Simulation summary

1. gaseous MgCl(NH2), name: amidochloromagnesium: binary-encounter-Bethe (BEB) theory on G0W0 levels//ωB97X-D3(BJ) (remark: this method missed its lab check) peak total electron-impact ionization cross section 9.25 Å²
2. gaseous W(vtms)(CO)4, name: tetracarbonyl(vinyltrimethylsilane)tungsten: binary-encounter-Bethe (BEB) theory on Hartree-Fock orbitals with an ωB97M-V threshold (remark: not checked against measurements) peak total electron-impact ionization cross section 31.5 Å², electron energy at the peak of the ionization cross section 80 eV
3. gaseous HfCl2(NMe2), name: dichloro(dimethylamido)hafnium: binary-encounter-Bethe (BEB) theory on G0W0 levels//ωB97X-D3(BJ) (remark: not checked against measurements) peak total electron-impact ionization cross section 20.0 Å², electron energy at the peak of the ionization cross section 69 eV
4. gaseous Si(NH2)2, name: diamidosilicon: binary-encounter-Bethe (BEB) theory on G0W0 levels//ωB97X-D3(BJ) (remark: this method missed its lab check) peak total electron-impact ionization cross section 9.29 Å²
5. gaseous AlPhCl, name: chloro(phenyl)aluminium: binary-encounter-Bethe (BEB) theory on Hartree-Fock orbitals with an ωB97M-V threshold (remark: this method missed its lab check) peak total electron-impact ionization cross section 18.5 Å²
6. gaseous SiMe2I, name: iododimethylsilicon: binary-encounter-Bethe (BEB) theory on G0W0 levels//ωB97X-D3(BJ) (remark: this method missed its lab check) peak total electron-impact ionization cross section 15.8 Å²
7. gaseous Y(OH), name: hydroxoyttrium: binary-encounter-Bethe (BEB) theory on G0W0 levels//ωB97X-D3(BJ) (remark: not checked against measurements) peak total electron-impact ionization cross section 8.68 Å², electron energy at the peak of the ionization cross section 50 eV
8. gaseous AlH(iBu), name: hydrido(isobutyl)aluminium: binary-encounter-Bethe (BEB) theory on G0W0 levels//ωB97X-D3(BJ) (remark: this method missed its lab check) peak total electron-impact ionization cross section 16.1 Å²
9. gaseous ZrCl3(NSi2H6), name: trichloro(disilylamido)zirconium: binary-encounter-Bethe (BEB) theory on G0W0 levels//ωB97X-D3(BJ) (remark: not checked against measurements) peak total electron-impact ionization cross section 24.7 Å², electron energy at the peak of the ionization cross section 68 eV
10. gaseous YBr, name: yttrium monobromide: binary-encounter-Bethe (BEB) theory on G0W0 levels//ωB97X-D3(BJ) (remark: not checked against measurements) peak total electron-impact ionization cross section 11.1 Å², electron energy at the peak of the ionization cross section 48 eV